{"compound": "IrAl₃", "space_group": "P6₃/mmc", "system": "freestanding 0.39-nm-thick (0001)-oriented thin film, 3 atomic layers, both faces Al-terminated and cut 1.32 Å above the next Al/Ir layer, 300 K, current along [11-20]", "method": "r2SCAN", "remark": "not checked against measurements; magnetic here, unlike the bulk, perhaps spuriously; another spin state competes", "ballistic conductance per unit width G/W [G₀/nm]": 3.39, "conductance per unit cross-section in the ballistic limit [×10¹⁵ S/m²]": 0.679, "Sharvin conductance per unit area relative to the bulk value": 2.89, "conductivity ratio σ/σ_bulk assuming equal, constant relaxation times": 2.35, "majority-spin fraction of the ballistic conductance [%]": 69}
{"compound": "clean Si(001)-2×1", "system": "gain peak (mostly the symmetric B-H stretch of BH2 bonded to Si and Sn) in the infrared difference spectrum (after less before, reacting groups only, field normal to the surface, 20 cm-1 line width) of the step BH3(g) → BH2* + H* (at the two atoms of one dimer (bare Si and bare Sn)), 2.4 nm² cell", "method": "r2SCAN+rVV10", "remark": "not checked against measurements; the product may have lower forms", "IR intensity gain per cell, expressed as a single line of equal peak height [km/mol]": 18}
{"compound": "beta-Si₃N₄ (0001) (clean surface)", "system": "Ti atom (in C6H18N3Ti; bonded to 3 N, and to 3 N of the surface) of reacted Ti(NMe2)4 (split into C6H18N3Ti (on N and Si) and C2H6N (on Si)), coverage 0.67 per nm²", "method": "r2SCAN ΔSCF on r2SCAN+rVV10 geometries", "remark": "its lab check passed, but had no case like this; the surface is metastable, as it has a lower form; its calibration, in a metal, may not carry over; other products may be lower; less sure, as electrons probably drifted into a level that the hole pulls down; less sure for a transition metal in a compound", "binding energy Eb of the titanium 2p3/2 level with respect to the vacuum level of the surface without adsorbates (calibrated to one measured line) [eV]": 462.31}
{"compound": "In-Ga-Zn oxide (amorphous, 2:3:1 metal atomic ratio)", "system": "Zn atom (bonded to 3 O and 1 H; to 4 O without the defect; 1.68 Å from the defect) at an O vacancy holding one H (charge +1; as H on metal; the missing O was bonded to 1 In, 1 Ga and 2 Zn; nearest metals Zn at 1.9 Å, Zn at 2.0 Å, Ga at 2.1 Å, In at 2.4 Å and In at 3.3 Å)", "method": "LAK on r2SCAN geometries", "remark": "such values missed their lab check; a learned potential made the glass", "⁶⁷Zn C_Q [MHz]": 16.8}
{"compound": "indium zinc oxide (amorphous, 2 In per 1 Zn)", "system": "O atom (bonded to 2 In and 1 Zn; 3.26 Å from the defect) at an O vacancy with one H 2.8 Å away (charge -1; as H on metal; the missing O was bonded to 3 In; the metals nearest to the vacant site are In at 1.4 Å, Zn at 2.0 Å, Zn at 2.4 Å, In at 2.5 Å and Zn at 3.2 Å)", "method": "r2SCAN", "remark": "not checked against measurements; a learned potential made the glass; the structure isn't a minimum in HSE06; it may ionize in a larger cell; metals trap two of the electrons, and in HSE06 such forms are almost never as stable as charge +1; without the cell's charged background, about 0.2 eV higher per unit of positive charge; with the core hole its sign may differ", "initial-state contribution to the O 1s binding energy shift from the average over O atoms in the defect-free film [eV]": -0.15, "initial-state oxygen 1s core-electron binding energy minus that of the same atom without the defect [eV]": -0.09}
{"compound": "F diffusion along the Σ19 (116)[1-10] symmetric tilt grain boundary in bcc W", "method": "PBEsol", "remark": "the same calculation in r2SCAN missed its lab check", "migration energy of the F–vacancy pair on W sites along [11̄0] [eV]": 1.96, "migration energy of the F–vacancy pair on W sites along [331̄] [eV]": 3.37, "diffusion barrier of interstitial F along [11̄0] [eV]": 0.83, "diffusion barrier of interstitial F along [331̄] [eV]": 3.21}
{"compound": "gallium zinc oxide (amorphous, 5 Ga per 1 Zn)", "system": "Ga atom (bonded to 5 O; to 4 O without the defect; 2.53 Å from the defect) at interstitial H (charge -1; as a hydroxyl; nearest metals Ga at 2.5 Å, Zn at 2.6 Å, Ga at 2.7 Å, Zn at 2.8 Å and Ga at 3.0 Å)", "method": "r2SCAN", "remark": "not checked against measurements; a learned potential made the glass; metals trap two of the electrons; without the cell's charged background, about 0.2 eV higher per unit of positive charge; with the core hole its sign may differ", "initial-state contribution to the Ga 1s binding energy shift from the average over Ga atoms in the defect-free film [eV]": -0.18, "initial-state gallium 1s core-electron binding energy minus that of the same atom without the defect [eV]": 0.10}
{"compound": "the reaction Pt(CH2CHCH2)2* → Pt(CH2CHCH2)* + CH2CHCH2* on Si-terminated PtSi(011) (axes b < a < c) precovered with 2.5 H per nm²", "system": "1.58 nm² cell", "method": "rev-vdW-DF2", "remark": "the saddle is mainly another motion than the bond's breaking", "Pt–C distance in the transition state, breaking bond [Å]": 3.16, "transition-state imaginary-mode wavenumber with immobile slab atoms, sign dropped [cm-1]": 69, "net charge on the adsorbate at the saddle point (Bader partitioning) [e]": -1.52, "zero-point energy correction to the forward activation energy [eV]": -0.04}
{"compound": "bixbyite Y₂O₃", "system": "Zr(Y)-Zr(Y) complex, charge -1, spin 1/2, on the Y site with 6 O at a mean 2.28 Å and the Y site with 6 O at a mean 2.28 Å, about C1 symmetry, nucleus: O with 2 Zr at 2.16 to 2.33 Å and 2 Y at 2.27 to 2.30 Å, 2.16 Å from the atom with the most spin", "method": "HSE06", "¹⁷O Fermi contact term [MHz]": -6.29, "anisotropic ¹⁷O hyperfine coupling constant b (A∥ = a + 2b) [MHz]": -3.55, "CQ(¹⁷O) [MHz]": -0.82, "electric field gradient asymmetry parameter": 0.80, "spin density integrated over the atom's Voronoi cell [electrons]": 0.055, "atomic s spin population ρs (PAW sphere) [electrons]": 0.001}
{"compound": "O vacancy next to 2 substitutional La on 2 Hf sites near the amorphous SiO₂/monoclinic HfO₂(001) interface", "system": "0.2 Å into the monoclinic HfO2 from interface 1", "method": "HSE06", "remark": "one site in one model; the defect moves or rebonds away from this site; this method missed its lab check", "0/-2 transition energy with respect to the valence-band top of monoclinic HfO₂ [eV]": 4.59}
{"compound": "gallium zinc oxide (amorphous, 1 Ga per 2 Zn)", "system": "O atom (neighbours Zn at 1.94 Å (which has 5 O), Ga at 1.96 Å (3 O), Zn at 2.02 Å (4 O), Zn at 2.13 Å (4 O); 2.02 Å from the defect) at an O vacancy holding one H (charge -1; as H on metal; the missing O was bonded to 1 Ga and 2 Zn; nearest metals Zn at 1.3 Å, Zn at 2.0 Å, Ga at 2.7 Å, Ga at 3.2 Å and Ga at 3.4 Å)", "method": "r2SCAN", "remark": "such values missed their lab check; a learned potential made the glass; metals trap two of the electrons, and in HSE06 such forms are almost never as stable as charge +1", "oxygen-17 quadrupolar coupling C_Q [MHz]": 1.55, "quadrupolar asymmetry parameter ηQ": 0.25}
{"compound": "aqueous reaction of H₃PO₄ with TiF₃-NHTi(OH)₃ (a model cluster for the oxidised surface of titanium nitride) that breaks the Ti–N bond", "system": "3 further explicit waters, etchant at 1 mol/L, a path on which the metal first binds the new group", "method": "ωB97M-V/SMD//B3LYP-D4", "remark": "this method missed its lab check; rough, as its top isn't a saddle; the metal has fewer neighbors than in many solids, so may react far more easily than its film; the metal may hold too few waters; ωB97M-V's barriers on metals are below measured ones; forms with a further bridge, which can be much lower, were left out", "overall free-energy barrier ΔG‡ (25 °C, largest climb from the reactants or any earlier minimum) [kJ mol⁻¹]": 35.4, "base-10 logarithm of the per-bond Eyring rate in s⁻¹ at 25 °C and an etchant concentration of 1 mol L⁻¹": 6.6}
{"compound": "Mg replacing Hf near the interface of an amorphous HfO₂ layer on amorphous InGaZn₄O₇", "system": "0.7 Å into the amorphous HfO2 from interface 1, at a site bonded to 5 O", "method": "r2SCAN", "remark": "one site in one model; a metastable level in HSE06; involves a charge at which the stack's own anions bond to each other; not converged with the cell's size; the same calculation in HSE06 missed its lab check", "(+2/+1) charge transition level above the a-InGaZn₄O₇ VBM [eV]": 0.61}
{"compound": "short-circuited Mo(110)/HfO₂(001)/Mo(110) capacitor with a polar Pca2_1 film", "system": "8 cation planes thick, bcc Mo strained to fit the film, abrupt single-domain model, polarization counted from cubic fluorite, with 1/2 O added for each outermost cation at its top interface, polarized toward the top interface", "method": "r2SCAN+rVV10", "remark": "not checked against measurements", "out-of-plane zero-field polarization of the structure at the film center, relative to cubic fluorite [μC/cm2]": 52.9, "dielectric displacement at the film centre [μC/cm2]": 52.5, "mid-film ε⊥ (vs. bulk clamped to the film's in-plane lattice) [%]": 0.0, "mean cation–anion relative polar displacement along the plane normal in the bulk [Å]": 0.29}
{"compound": "ZrBaO₃", "space_group": "Pm3̄m", "system": "(110) slab, cubic perovskite structure, 17.8 Å slab, relaxed in the 1×1 cell, a cut that shares one atomic plane's atoms between the two sides, with O outermost on both sides, for the Ba atom 0.94 Å below the outermost atom", "method": "r2SCAN", "vertical shift from the bulk lattice site (positive towards the vacuum) [Å]": 0.09, "in-plane shift Δr∥ from the bulk lattice site [Å]": 0.03, "partial charge from Bader analysis [e]": 1.58, "d_min(Ba-O) [Å]": 2.611}
{"compound": "bare GaAs(110)", "system": "N atom (in C6H18N3Ti; bonded to 2 C and Ti; one of 2 alike) of the adsorbed product of the step Ti(NMe2)4 → Ti(NMe2)3* + NMe2*, coverage 0.74 per nm²", "method": "r2SCAN on r2SCAN+rVV10 geometries", "remark": "the product may have lower forms", "Bader atomic charge q(N) in the electronic ground state [e]": -1.23, "highest minus lowest initial-state N 1s core-level shift (CLS) among like atoms [eV]": 0.06}